Computed values

Crystal; Space group; System; Theory; Seebeck coefficient with 10¹⁹ holes per cm³ at 600 K from the bands alone [μV/K]; Conductivity mass with 10¹⁹ holes per cm³ at 600 K [mₑ]; Complexity factor with 10¹⁹ holes per cm³ at 600 K; Peak power factor with holes at 600 K for 10 fs [μW/(cm K²)]; Peak power factor with holes at 600 K for 10 fs along the best axis [μW/(cm K²)]; Ratio of the best axis's peak power factor with holes at 600 K to the worst axis's at that doping
half-Heusler NiScSb; -; temperature: 600, bands: hse06, doping: 19; Boltzmann transport at a constant relaxation time (r²SCAN's bands fitted to HSE06's, with spin-orbit coupling); 296; 0.41; 2.7; 23.5; 23.5; 1.0
trigonal Zn2CaP2; P-3m1; temperature: 600, bands: hse06, doping: 19; Boltzmann transport at a constant relaxation time (r²SCAN's bands fitted to HSE06's, with spin-orbit coupling); 361; 0.44; 2.6; 24.5; 24.9; 1.0
triclinic ordered GeSe0.875S0.125; P-1; temperature: 600, bands: hse06, doping: 19; Boltzmann transport at a constant relaxation time (r²SCAN's bands fitted to HSE06's, with spin-orbit coupling); 434; 0.96; 1.9; 22.0; 29.8; 1.9
rhombohedral AlCdSbTe; R3m; temperature: 600, bands: hse06, doping: 19; Boltzmann transport at a constant relaxation time (r²SCAN's bands fitted to HSE06's, with spin-orbit coupling); 309; 0.45; 1.3; 15.9; 16.7; 1.2
BiS2; C2/m; temperature: 600, bands: hse06, doping: 19; Boltzmann transport at a constant relaxation time (r²SCAN's bands fitted to HSE06's, with spin-orbit coupling); 444; 0.49; 5.8; 47.0; 72.2; 5.0
chalcopyrite magnesium germanium phosphide; -; temperature: 600, bands: hse06, doping: 19; Boltzmann transport at a constant relaxation time (r²SCAN's bands fitted to HSE06's, with spin-orbit coupling); 396; 0.62; 2.3; 38.9; 42.6; 1.2
K5AuI4; I4/mmm; temperature: 600, bands: hse06, doping: 19; Boltzmann transport at a constant relaxation time (r²SCAN's bands fitted to HSE06's, with spin-orbit coupling); 528; 5.62; 0.4; 9.0; 13.5; 64.8
ZnGa2GeN4; I-42m; temperature: 600, bands: hse06, doping: 19; Boltzmann transport at a constant relaxation time (r²SCAN's bands fitted to HSE06's, with spin-orbit coupling); 518; 1.01; 4.6; 59.8; 62.0; 1.1
tetragonal Sn2BeMgP4; I-4; temperature: 600, bands: hse06, doping: 19; Boltzmann transport at a constant relaxation time (r²SCAN's bands fitted to HSE06's, with spin-orbit coupling); 422; 0.56; 3.7; 41.8; 42.3; 1.0
alpha-bismuth tantalate; -; temperature: 600, bands: hse06, doping: 19; Boltzmann transport at a constant relaxation time (r²SCAN's bands fitted to HSE06's, with spin-orbit coupling); 583; 3.20; 1.7; 31.5; 39.4; 1.5
chalcopyrite copper aluminum telluride; -; temperature: 600, bands: hse06, doping: 19; Boltzmann transport at a constant relaxation time (r²SCAN's bands fitted to HSE06's, with spin-orbit coupling); 366; 0.58; 1.8; 19.1; 19.5; 1.0
tetragonal AlSr2BaO4F; I4/mcm; temperature: 600, bands: hse06, doping: 19; Boltzmann transport at a constant relaxation time (r²SCAN's bands fitted to HSE06's, with spin-orbit coupling); 551; 2.29; 2.0; 30.1; 30.9; 1.1
AlS; P63/mmc; temperature: 600, bands: hse06, doping: 19; Boltzmann transport at a constant relaxation time (r²SCAN's bands fitted to HSE06's, with spin-orbit coupling); 445; 0.77; 3.0; 25.4; 58.5; 6.4
Bi4Te3Se3; R3m; temperature: 600, bands: hse06, doping: 19; Boltzmann transport at a constant relaxation time (r²SCAN's bands fitted to HSE06's, with spin-orbit coupling); 283; 0.26; 6.0; 30.1; 36.2; 2.0
orthorhombic RbSb; P212121; temperature: 600, bands: hse06, doping: 19; Boltzmann transport at a constant relaxation time (r²SCAN's bands fitted to HSE06's, with spin-orbit coupling); 468; 1.44; 1.5; 20.3; 50.9; 19.7
tetragonal Al2SiTe; I-42d; temperature: 600, bands: hse06, doping: 19; Boltzmann transport at a constant relaxation time (r²SCAN's bands fitted to HSE06's, with spin-orbit coupling); 396; 0.57; 2.7; 35.5; 36.9; 1.1
rhombohedral CuGePS; R3m; temperature: 600, bands: hse06, doping: 19; Boltzmann transport at a constant relaxation time (r²SCAN's bands fitted to HSE06's, with spin-orbit coupling); 397; 0.54; 2.9; 24.3; 30.6; 2.6